* amorphous In-Ga-Zn oxide (In:Ga:Zn = 4:2:3), O atom (bonded to 2 In and 2 Zn at 2.02 to 2.14 Å), defect-free, quenched sample 6: HSE06 on r2SCAN geometries (remark: such values missed their lab check; a learned potential made the glass) NQCC C_Q for ¹⁷O -2.94 MHz
* amorphous In-Ga-Zn oxide (In:Ga:Zn = 1:1:4), O atom (bonded to 1 Ga and 3 Zn; 2.87 Å from the defect) at an O vacancy holding one H (charge +1; as H on metal; the missing O was bonded to 2 Ga and 1 Zn; nearest metals Zn at 1.9 Å, Ga at 1.9 Å, Ga at 1.9 Å, Ga at 3.2 Å and Ga at 3.4 Å): HSE06 on r2SCAN geometries (remark: such values missed their lab check; a learned potential made the glass) NQCC C_Q for ¹⁷O -3.15 MHz